Computed values

copper germanium sulphide (Cmc2<sub>1</sub>, #36), (010) slab, film thickness 9.6 Å by DFT-HSE06 → mean distance to the nearest neighbour 2.218 Å, distance between the film's outermost nuclei 7.937 Å, shortest distance between two atoms 2.112 Å
Ti<sub>2</sub>PdCu<sub>2</sub>Zn<sub>2</sub> (R-3m, #166), (10-11) slab, film thickness 7.2 Å by DFT-PBEsol → mean distance to the nearest neighbour 2.455 Å, distance between the film's outermost nuclei 5.446 Å, shortest distance between two atoms 2.368 Å
RhNi<sub>4</sub>Cu<sub>4</sub> (I4/mmm, #139), (100) slab, film thickness 7.6 Å by DFT-r2SCAN → mean distance to the nearest neighbour 2.421 Å, distance between the film's outermost nuclei 6.080 Å, shortest distance between two atoms 2.383 Å
HfWO<sub>4</sub> (P4/nmm, #129), (100) slab, film thickness 5.3 Å by DFT-r2SCAN → mean distance to the nearest neighbour 2.053 Å, distance between the film's outermost nuclei 3.733 Å
V<sub>3</sub>P (I-4, #82), (100) slab, film thickness 11.6 Å by DFT-r2SCAN → mean distance to the nearest neighbour 2.319 Å, distance between the film's outermost nuclei 10.56 Å, shortest distance between two atoms 2.162 Å
LaZn<sub>2</sub>GaAl, film with its surfaces parallel to the (100) planes, ~10 Å thick ({100} of the parent tetragonal lattice), outermost Al replaced by Sn by DFT-PBEsol → mean distance to the nearest neighbour 2.655 Å, height between the outermost atoms 8.976 Å, distance from a replaced site to the nearest atom of the rest of the film 2.693 Å
BeGeN2, (110) film, about 7 Å thick (on the ordered crystal's own axes), with Cd for the outermost Be by DFT-PBEsol → mean distance to the nearest neighbour 1.804 Å, height between the outermost atoms 6.876 Å, distance from a replaced site to the nearest atom of the rest of the film 2.172 Å
Mg4Rh5Zn (P4/mmm), (110) surface, 8.7 Å film by DFT-r2SCAN → mean distance to the nearest neighbour 2.616 Å, distance between the film's outermost nuclei 6.736 Å, shortest distance between two atoms 2.526 Å
ThRhSb (F-43m, #216), (110) slab, film thickness 11.7 Å by DFT-r2SCAN → mean distance to the nearest neighbour 2.767 Å, distance between the film's outermost nuclei 9.673 Å, shortest distance between two atoms 2.649 Å
ScVFe<sub>2</sub> (P4/mmm, #123), (110) slab, film thickness 10.3 Å by DFT-r2SCAN → mean distance to the nearest neighbour 2.432 Å, distance between the film's outermost nuclei 9.095 Å, shortest distance between two atoms 2.290 Å
CaAuZn2, (010) film, about 10 Å thick (on the ordered crystal's own axes), with Li for the outermost Ca by DFT-PBEsol → mean distance to the nearest neighbour 2.633 Å, height between the outermost atoms 7.568 Å, distance from a replaced site to the nearest atom of the rest of the film 2.775 Å
AgSnBi (R-3m), (11-20) surface, 9.0 Å film by DFT-r2SCAN → mean distance to the nearest neighbour 2.836 Å, distance between the film's outermost nuclei 7.143 Å, shortest distance between two atoms 2.695 Å
ordered Ga<sub>0.2</sub>Al<sub>0.8</sub>P<sub>0.8</sub>As<sub>0.2</sub> (Cm, #8), (010) slab, film thickness 7.8 Å by DFT-HSE06 → mean distance to the nearest neighbour 2.340 Å, distance between the film's outermost nuclei 6.460 Å, shortest distance between two atoms 2.315 Å
Sr2CaMg3 (P4/mmm), (110) surface, 8.6 Å film by DFT-r2SCAN → mean distance to the nearest neighbour 3.457 Å, distance between the film's outermost nuclei 5.945 Å, shortest distance between two atoms 3.327 Å
WReO<sub>6</sub> (Amm2, #38), two-dimensional (2D) nanosheet, 1 layer thick by rev-vdW-DF2 → mean distance to the nearest neighbour 1.817 Å, height between the outermost atoms 6.323 Å, lattice constant a 3.753 Å, lattice constant b 3.784 Å
PbTe<sub>2</sub> (Pa-3, #205), (001) slab, film thickness 11.4 Å by DFT-r2SCAN → mean distance to the nearest neighbour 2.882 Å, distance between the film's outermost nuclei 8.926 Å, shortest distance between two atoms 2.746 Å
In<sub>3</sub>BAs<sub>2</sub>Sb<sub>2</sub> (Cm, #8), (010) slab, film thickness 4.2 Å by DFT-r2SCAN → mean distance to the nearest neighbour 2.363 Å, distance between the film's outermost nuclei 3.278 Å, shortest distance between two atoms 2.012 Å
Mn<sub>2</sub>FeCo, film with its surfaces parallel to the (11-20) planes, ~7 Å thick, outermost Mn replaced by Ti by DFT-PBEsol (remark: doubtful) → mean distance to the nearest neighbour 2.346 Å, height between the outermost atoms 6.669 Å, distance from a replaced site to the nearest atom of the rest of the film 2.300 Å
K<sub>2</sub>TlPO<sub>4</sub> (Imm2, #44), (100) slab, film thickness 11.3 Å by DFT-HSE06 → mean distance to the nearest neighbour 1.932 Å, distance between the film's outermost nuclei 10.62 Å, shortest distance between two atoms 1.521 Å
ordered In<sub>0.75</sub>Ga<sub>0.25</sub>As (P3m1, #156), (11-20) slab, film thickness 8.4 Å by DFT-r2SCAN → mean distance to the nearest neighbour 2.549 Å, distance between the film's outermost nuclei 7.013 Å, shortest distance between two atoms 2.405 Å
dicesium uranium hexabromide (Fm-3m, #225), (111) slab, film thickness 19.1 Å by DFT-PBEsol → mean distance to the nearest neighbour 2.986 Å, distance between the film's outermost nuclei 15.87 Å, shortest distance between two atoms 2.743 Å
SrCa<sub>2</sub>Pd<sub>2</sub> (P4/mbm, #127), (100) slab, film thickness 15.8 Å by DFT-r2SCAN → mean distance to the nearest neighbour 2.880 Å, distance between the film's outermost nuclei 14.40 Å, shortest distance between two atoms 2.687 Å
ruthenium monoboride (P6<sub>3</sub>/mmc, #194), (10-10) slab, film thickness 4.9 Å by DFT-r2SCAN → mean distance to the nearest neighbour 2.108 Å, distance between the film's outermost nuclei 3.667 Å, shortest distance between two atoms 2.103 Å
Nb3WMo2 (Cm), (010) surface, 4.8 Å film by DFT-r2SCAN → mean distance to the nearest neighbour 2.577 Å, distance between the film's outermost nuclei 3.066 Å, shortest distance between two atoms 2.515 Å